| Formula | Symmetry | Theory | Remark | Result | experiment |
|---|---|---|---|---|---|
| Tl<sub>2</sub>Mn<sub>2</sub>ThSe<sub>5</sub> | C2/m | DFT-r2SCAN | - | largest site-resolved magnetic moment 4.14 μ_B; net magnetization 0.00 T; magnetic energy difference ΔE = E<sub>other</sub> − E<sub>FM</sub> (lowest-energy other order) -80.9 meV per magnetic atom | - |
| YTh2O | P-3m1 | DFT-r2SCAN | - | largest site-resolved magnetic moment 0.04 μ_B; net magnetization 0.02 T; magnitude of the spin polarisation P at the Fermi energy 4 %; magnetic energy difference ΔE = E<sub>other</sub> − E<sub>FM</sub> (lowest-energy other order) 42 meV per magnetic atom | - |
| Ti3As | Pm-3n | DFT-r2SCAN | - | largest site-resolved magnetic moment 0.53 μ_B; net magnetization 0.43 T; magnitude of the spin polarisation P at the Fermi energy 15 %; magnetic energy difference ΔE = E<sub>other</sub> − E<sub>FM</sub> (lowest-energy other order) 7.4 meV per magnetic atom | - |
| BaRhH3 | Pm-3m | DFT-r2SCAN | the magnetic order is undecided | largest site-resolved magnetic moment 0.07 μ_B; net magnetization 0.03 T; magnitude of the spin polarisation P at the Fermi energy 3 %; magnetic energy difference ΔE = E<sub>other</sub> − E<sub>FM</sub> (lowest-energy other order) 1.4 meV per magnetic atom | - |
| FeRh<sub>3</sub> | Cmmm | DFT-r2SCAN | - | largest site-resolved magnetic moment 3.35 μ_B; net magnetization 0.00 T; magnitude of the spin polarisation P at the Fermi energy 0.0 %; magnetic energy difference ΔE = E<sub>other</sub> − E<sub>FM</sub> (lowest-energy other order) -61 meV per magnetic atom | - |
| HfBe<sub>2</sub> | Fd-3m | DFT-r2SCAN | - | largest site-resolved magnetic moment 0.50 μ_B; net magnetization 0.31 T; magnitude of the spin polarisation P at the Fermi energy 11 %; magnetic energy difference ΔE = E<sub>other</sub> − E<sub>FM</sub> (lowest-energy other order) 15 meV per magnetic atom | - |
| K2Ba | P63/mmc | DFT-r2SCAN | - | largest site-resolved magnetic moment 0.12 μ_B; net magnetization 0.02 T; magnitude of the spin polarisation P at the Fermi energy 7 % | - |
| MgHfCr<sub>4</sub>Ga<sub>2</sub> | P4/mmm | r2SCAN+rVV10 | - | largest site-resolved magnetic moment 3.49 μ_B; net magnetization 0.00 T; magnetic energy difference ΔE = E<sub>other</sub> − E<sub>FM</sub> (lowest-energy other order) -445 meV per magnetic atom | - |
| La<sub>2</sub>NiO<sub>4</sub> | Immm | r2SCAN+U | - | largest site-resolved magnetic moment 1.60 μ_B; net magnetization 0.00 T; magnetic energy difference ΔE = E<sub>other</sub> − E<sub>FM</sub> (lowest-energy other order) -122 meV per magnetic atom | La2NiO4 (phase not stated): ordered moment = 1.68 μB (for Ni, neutron diffraction) |
| lithium hexafluoroferrate (Li<sub>3</sub>FeF<sub>6</sub>) | C2 | r2SCAN+U | - | largest site-resolved magnetic moment 4.08 μ_B; net magnetization 0.00 T; magnetic energy difference ΔE = E<sub>other</sub> − E<sub>FM</sub> (lowest-energy other order) -1 meV per magnetic atom | - |
| cobalt(II) sulfide (CoS) | P4/nmm | DFT-PBEsol | the magnetic order is undecided | largest site-resolved magnetic moment 0.35 μ_B; net magnetization 0.00 T; magnitude of the spin polarisation P at the Fermi energy 0.0 %; magnetic energy difference ΔE = E<sub>other</sub> − E<sub>FM</sub> (lowest-energy other order) -1 meV per magnetic atom | - |
| Ni<sub>2</sub>SbTe<sub>2</sub> | P-3m1 | r2SCAN+rVV10 | - | largest site-resolved magnetic moment 0.49 μ_B; net magnetization 0.00 T; magnitude of the spin polarisation P at the Fermi energy 0.0 %; magnetic energy difference ΔE = E<sub>other</sub> − E<sub>FM</sub> (lowest-energy other order) -8 meV per magnetic atom | - |
| RhIrSi2 | P21/m | DFT-r2SCAN | the magnetic order is undecided | largest site-resolved magnetic moment 0.10 μ_B; net magnetization 0.02 T; magnitude of the spin polarisation P at the Fermi energy 9 %; magnetic energy difference ΔE = E<sub>other</sub> − E<sub>FM</sub> (lowest-energy other order) 2 meV per magnetic atom | - |
| ScFeZnGa<sub>4</sub> | P4/mmm | DFT-r2SCAN | - | largest site-resolved magnetic moment 2.19 μ_B; net magnetization 0.00 T; magnitude of the spin polarisation P at the Fermi energy 0.0 %; magnetic energy difference ΔE = E<sub>other</sub> − E<sub>FM</sub> (lowest-energy other order) -147.1 meV per magnetic atom | - |
| hafnium phosphide (HfP) | P-6m2 | DFT-r2SCAN | - | largest site-resolved magnetic moment 0.29 μ_B; net magnetization 0.24 T; magnitude of the spin polarisation P at the Fermi energy 5 %; magnetic energy difference ΔE = E<sub>other</sub> − E<sub>FM</sub> (lowest-energy other order) 85 meV per magnetic atom | - |
| ThFe2Si2 | I4/mmm | DFT-r2SCAN | - | largest site-resolved magnetic moment 2.31 μ_B; net magnetization 0.00 T; magnitude of the spin polarisation P at the Fermi energy 0.0 %; magnetic energy difference ΔE = E<sub>other</sub> − E<sub>FM</sub> (lowest-energy other order) -43.4 meV per magnetic atom | - |